First-principles data

harmonic transition-state theory on rev-vdW-DF2 gives the reaction Co(iPr-amd)2* → Co(CH3CH(CH3)NC(CH3)NC(CH3)CH3)(iPr-amd)* + H* on Co/Si-terminated CoSi(100) precovered with 2.6 CH3 per nm² (1.56 nm² cell, iPr-amd: N,N'-diisopropylacetamidinate) (remark: this method missed its lab check on clean surfaces' barriers; a bond is so stretched that an adsorbate may be little more than its pieces; the barrier may be far too high, as the path may not begin at the reactant's lowest pose; may be too fast, as any rise to the separated fragments isn't counted) a log10 of the forward rate constant in s⁻¹ at 200 °C of 4.8, a log10 of the forward rate constant in s⁻¹ at 300 °C of 6.4 and a log10 of the forward rate constant in s⁻¹ at 400 °C of 7.5.
rev-vdW-DF2//r²SCAN+rVV10 predicts that EtSH adsorbed on bare α-Al2O3(1-102) (coverage 0.82 per nm², intact) (remark: not checked against measurements; at best metastable, as a reacted form is lower in r2SCAN+rVV10) has an adsorption energy E_ads (negative = exothermic) of -1.17 eV.
HSE06 ΔSCF on r²SCAN+rVV10 geometries predicts that an F atom (bonded to Mo; F-Mo 1.83 Å; one of 2 alike) of intact adsorbed MoF6 on hydroxylated anatase TiO2(001), with 4.7 terminal OH per nm² (coverage 0.78 per nm²) (remark: its lab check passed, but had no case like this; the real surface's full reconstruction is left out; at best metastable, as a reacted form is lower) has a binding energy E_b of the fluorine 1s level with respect to the vacuum level of the surface without adsorbates (calibrated to one measured line) of 691.18 eV.
r²SCAN+rVV10//rev-vdW-DF2 predicts that the surface reaction CH₃CH₂I* → CH₃CHI* + H* on the (111) face of rhodium at an initial methylcyclopentadienyl (MeCp) coverage of 1.9 nm⁻² (in-plane cell area 1.57 nm²) (remark: not checked against measurements; an adsorbed state may be short-lived; the slab's lower magnetic state isn't used) has a reaction energy at infinite separation of the adsorbed species of 0.45 eV.
ωB97M-V/SMD//B3LYP-D4 predicts that hydrolysis of the Si–N bond in the silicon nitride cluster model SiF₃-NHSiH₃ by water in aqueous solution (in neat water with 4 additional explicit waters, associative route) (remark: this method missed its lab check; in ωB97M-V/SMD it lies below a neighboring minimum, so is no barrier from that side) has a relative Gibbs energy of TS2 (hydrogen transfer, 25 °C, separated reactants as zero) of 7.4 kJ/mol.
r²SCAN ΔSCF on HSE06 geometries gives an O atom (bonded to 3 Hf at 2.00 to 2.77 Å and 1 Zn at 2.07 Å; 2.3 Å from the defect's centre; 3.6 Å into the amorphous HfO2 from the interface) at an O vacancy (charge 0; 3.1 Å into the amorphous HfO2 from the interface) in a stack of a-HfO₂-coated a-InGaZn₄O₇ (remark: atoms' shifts narrowly missed their lab check; one small model of the interface; includes a wider rearrangement of the stack) an O 1s core-level shift relative to the same atom in the defect-free structure of -0.44 eV.
rev-vdW-DF2 predicts that SiH3SiH2 adsorbed on Ni/Si-terminated NiSi(111) precovered with 1.9 dmap per nm² (1.54 nm² cell, dmap: 1-dimethylamino-2-propoxide) (remark: this method missed its lab check on clean surfaces; the layer has a lower arrangement that the search missed; the clean surface's cell may differ in width) has an adsorption energy difference from the bare surface (positive if weaker) of 0.20 eV.
DFT-HSE06 predicts that the Al–W complex (Al_Zr–W_Hf) in ordered Hf₀.₅Zr₀.₅O₂ (Pc) (polar orthorhombic phase, Hf and Zr in alternate (001) planes, charge 0, spin 1/2, about C1 symmetry, nucleus: Zr with 7 O at 2.03 to 2.31 Å, 3.45 Å from the atom with the most spin) (remark: hardly checked against measurements for such a metal; the isotropic part lacks core polarization) has a ⁹¹Zr anisotropic hyperfine coupling constant b (A∥ = a + 2b) of -0.55 MHz.
DFT-PBEsol gives the band of the C-H stretch of CH2 bonded to three Ru (the higher in wavenumber of 2 such; one mode per cell) at the reacting site after the step Me* → CH2* + H* (earlier: Me is adsorbed alone) on bare Ru(0001) surface (in-plane cell area of 1.0 nm²) (remark: such values missed their lab check in r2SCAN+rVV10; the product may have lower forms) a harmonic vibrational wavenumber ν̃ of 2973 cm^-1.
PBEsol on r²SCAN geometries predicts that interstitially incorporated Mg in H-containing amorphous SiOCN (11% H) (charge state 0, ground-state site in each structural model, averaged over models) (remark: not checked against measurements; the glass is a bond-switching model; the glass settled further in some cells) has a heat of solution relative to bulk Mg of -0.07 eV and a solution energy relative to a free Mg atom of -1.79 eV.
rev-vdW-DF2 predicts that an ordered monolayer of the alcohol C12H26O (R-OH → RO* + ½ H2, R = dodecyl) on bare TiN(100) (4.48 molecules per nm², 2 per cell) (remark: this kind of calculation missed its lab check) has a molecular layer thickness, taken as the vertical distance from the uncoated surface's top atom to the layer's top atom, H not counted of 13.8 Å.
detailed balance with unit sticking on r²SCAN+rVV10//rev-vdW-DF2 gives CH₃OH on the Al/Cu-terminated η2-CuAl(001) surface, with a the longest and b the shortest cell axis (remark: the same calculation in rev-vdW-DF2 missed its lab check on binding energies) a log10(k_des/s⁻¹) at 200 °C of 5.1, a log10(k_des/s⁻¹) at 300 °C of 7.0 and a log10(k_des/s⁻¹) at 400 °C of 8.2.
DFT-HSE06 gives the Ge–Zn complex (Ge_Ga–Zn_Ga) in monoclinic gallium sesquioxide (charge +1, spin 1/2, on the Ga site with 4 O at a mean 1.84 Å and the Ga site with 4 O at a mean 1.84 Å, about C1 symmetry, nucleus: Zn with 4 O at 1.87 to 2.01 Å, part of the defect, 2.01 Å from the atom with the most spin) an eQV_zz/h (⁶⁷Zn) of -26.6 MHz, a nuclear quadrupole coupling asymmetry η of 0.69, a net spin within the atom's Voronoi cell of 0.004 electrons, a s-projected spin magnetization within the atom's PAW sphere of -0.003 electrons, an integrated p spin density inside the atomic PAW sphere of -0.005 electrons and a d-orbital spin population in the atom's PAW sphere of 0.011 electrons.
B3LYP-D4/C-PCM predicts that the first transition state of Ge-Si bond breaking in the wet etching of SiGe by aqueous NH₂O⁻ (cluster model Ge(SiH₃)₂(OH)-SiH₃) (3 further explicit waters, etchant at 1 mol/L, associative path; at this point: Ge-O forms and H transfer) has a Ge–Si(leaving group) distance of 2.381 Å, a magnitude of the imaginary vibrational frequency of 572 cm^-1, an interatomic distance r(Ge-O) for the developing bond of 2.695 Å and an angle between the incoming and leaving groups at the reaction center of 71 °.
rev-vdW-DF2 gives Zn in place of one Ni atom 1.7 Å below the ferromagnetic Ni(100) surface a Zn z-coordinate relative to the top atoms of the clean slab (positive towards vacuum) of -1.69 Å, a Δr(Zn) relative to the lattice site of 0.00 Å, a distance from the zinc atom to its nearest nickel neighbor of 2.48 Å, a Zn Bader charge of 0.29 e, a shift in the total slab moment of -1.7 μB and a maximum relaxation distance of any host atom of 0.05 Å.
DFT-r2SCAN gives W diffusion along the coincidence interface of Ru(0001) with N-terminated wurtzite AlN(000-1) (4:3 supercell match, relative rotation 30°, with the strain (0.5% and 0.5%) applied to AlN) (remark: this method missed its lab check; an idealized interface) a migration barrier of the W_Ru–V_Ru complex in the [2-1-10] direction of 2.20 eV and a migration barrier of the W_Ru–V_Ru complex in the [01-10] direction of 2.20 eV.